DFT results

Compound & System & Method & Remark & Result \\
\hline
clean TiN(100) & reaction phenol → OPh* + H* (by O-H scission, with the H going to the surface's N), 1.16 nm² cell, gas at 10 Pa & transition-state theory on r2SCAN+rVV10 & this method missed its lab check on sticking probabilities & Arrhenius activation energy of the reaction from the adsorbed state at 250 °C 0.02 eV; log10(A / s⁻¹) for the reaction from the adsorbed state at 250 °C 12.6; base-10 logarithm of the unimolecular rate constant from the adsorbed state in s⁻¹ at 250 °C 12.4; log kb (base 10, backward reaction, s⁻¹) at 250 °C 9.5; log₁₀ of the forward reaction rate per surface site (s⁻¹) at 250 °C, back reaction ignored 4.4 \\
clean surface of amorphous HfO₂ & etch step *OH + *OH → *O + H2O(g) (H2O forming from OH and a neighbouring OH; once the site has reacted with 2 HBr), 1.19 nm² cell & r2SCAN+rVV10 & not checked against measurements; one patch of a glass that a learned potential made; the initial surface may have a lower form & reaction energy including product desorption 1.77 eV; ΔEr for forming the adsorbed products, before they desorb 0.58 eV \\
amorphous phase of AlN & reaction Al-N + H2 → Al-H + H-N of one molecule with one Al-N bond, at one 1.97 Å bond picked as typical, with the attacked Al bonded to 4 N, and the leaving N to 4 Al at angles of 89°, 107° and 112° to the bond, with the molecule beside it, before it reacts & r2SCAN+rVV10 & a learned potential made the glass & r(Al_attacked–N_leaving) 1.99 angstrom; d(Al–H) between the attacked atom and the attacking atom from the molecule 2.69 angstrom; d(H_attacking–H_transferred) 0.75 angstrom; d(N_leaving–H_transferred) 2.51 angstrom \\
gas-phase electron-impact dissociative ionization NHBr + e⁻ → H⁺ + NBr + 2e⁻ & - & r2SCAN-D4//ωB97X-D3(BJ) & not checked against measurements & thermochemical threshold Eth(0 K) 16.91 eV \\
shorted MIM capacitor with a wurtzite Al₀.₆₇Sc₀.₃₃N(0001) dielectric and Pt(111) electrodes & 8 cation planes thick, ordered alloy with zigzag chains of the rarer cation, fcc Pt strained to fit the film, abrupt single-domain model, with 1/3 N added for each outermost cation at its top interface, polarized away from the top interface, planes counted from the interface that the polarization points away from & r2SCAN+rVV10 & not checked against measurements & plane-resolved DOS at E = EF in cation plane no. 7 0.010 per eV per cation; plane-resolved DOS at E = EF in cation plane no. 8 0.017 per eV per cation \\
gas-phase reaction PdCp2 → PdCp + Cp & - & a collision-limit estimate on CCSD(T)//PBE0-D3(BJ) & not checked against measurements; a ground state's spin is unsure; a structure keeps a stray imaginary mode & log10 k∞ (s⁻¹), upper bound, 200 °C -9.3; log10 k∞ (s⁻¹), upper bound, 300 °C -4.2; log10 k∞ (s⁻¹), upper bound, 400 °C -0.6 \\
gaseous Co(HCOO)Cp & - & ωB97X-D3(BJ) & - & dipole moment μ 0.90 D \\
aqueous conversion of [Ta(SO4)(OH)3(H2O)2] (distorted octahedral, singlet, ligand bound by 1 sulfuryl O) to [Ta(SO4)(OH)3(H2O)] (octahedral, singlet, ligand bound by 2 sulfuryl O) & balanced by liquid water; ligand, in any protonation state: sulfate & PBE0-D3(BJ)/SMD//B3LYP-D4 with no outer waters & not checked against measurements & change in standard Gibbs free energy at 25 °C 8.1 kJ/mol \\
*Ta(NH)Br₄ → *Ta(HBr)NBr₃ on ε-TaN(10-11) (N-terminated) & - & rev-vdW-DF2 & this method puts whole depositions too far uphill & reaction energy relative to isolated adsorbed species, without coadsorbate interactions 1.50 eV \\
clean Ru(0001) & C atom (in CO; bonded to O, and to Ru of the surface; one of 2 alike) of the adsorbed product of the step Co(C5H5)(CO)* → Co(C5H5)* + CO* (earlier: CoCp(CO)2 dissociates at its bond to CO), coverage 0.99 per nm² & r2SCAN ΔSCF on r2SCAN+rVV10 geometries & not checked against measurements; not fully relaxed in its magnetic state; may be in another magnetic state; the product may have lower forms & XPS chemical shift of C 1s from C bonded to O and Co in gas-phase cyclopentadienylcobalt dicarbonyl, with the work function of the surface before adsorption added -2.17 eV; initial-state part of the C 1s shift (relative to C bonded to O and Co in gaseous CoCp(CO)2, after adding the adsorbate-free surface's work function) 0.66 eV; final-state (screening) part of the C 1s shift (relative to C bonded to O and Co in gaseous CoCp(CO)2, after adding the adsorbate-free surface's work function) -2.83 eV \\
the gas-phase dissociation NClBr⁻ (in loosely held pieces) → NCl + Br⁻ & - & ωB97M-V//ωB97X-D3(BJ) & not checked against measurements & fragmentation energy at 0 K 0.41 eV \\
the aqueous equilibrium [Zn(H2O)6]²⁺ + C3H4N2 ⇌ [Zn(C3H4N2)(H2O)5]²⁺ + H2O & ligand, in any protonation state: pyrazole & r2SCAN-D4/SMD//B3LYP-D4 with 12 explicit outer waters & the same calculation in ωB97M-V/SMD missed its lab check; the method's mean absolute error on like measurements is 1.9 log units & log10 K_assoc at T = 25 °C 3.3 \\